AM05 run on ZnSnSSe, 2D form (remark: doubtful) finished: ionisation energy = 5.6 eV